r²SCAN+rVV10//rev-vdW-DF2 run on surface reaction CCHCHCHC_ads → CHCHC_ads + CHC_ads over Ru(10-11) (remark: the same calculation in rev-vdW-DF2 missed its lab check) finished: Ea from the adsorbed reactant = 1.11 eV
r²SCAN+rVV10//rev-vdW-DF2 run on surface reaction BH2N(CH3)2_ads → N(CH3)2_ads + BH2_ads over Mo(110) (remark: the same calculation in rev-vdW-DF2 missed its lab check) finished: Ea from the adsorbed reactant = 1.26 eV, ETS − E(gas-phase reactant) = -1.51 eV
r²SCAN+rVV10//rev-vdW-DF2 run on the reaction Ir(EtCp)(chd)* → Ir(cyclo[C(CHCH3)CHCHCHCH])(chd)* + H* on Ir(211) precovered with 7.7 O per nm², 1.82 nm² cell, chd: 1,3-cyclohexadiene (remark: the same calculation in rev-vdW-DF2 missed its lab check on clean surfaces' barriers; DFT didn't follow the whole path) finished: Ea from the adsorbed reactant = 0.04 eV, ETS − E(gas-phase reactant) = -2.27 eV
r²SCAN+rVV10//rev-vdW-DF2 run on the reaction CCHCHCHCCHCHC* → CHCHCHC* + CCHCHC* on Rh(111) precovered with 3.0 I per nm², 1.01 nm² cell (remark: the same calculation in rev-vdW-DF2 missed its lab check on clean surfaces' barriers; the slab's lower magnetic state isn't used) finished: Ea from the adsorbed reactant = 1.26 eV, activation barrier for the back reaction starting from separately adsorbed products = 1.55 eV, ΔETS relative to the clean surface (gas-phase reference for both) = 0.69 eV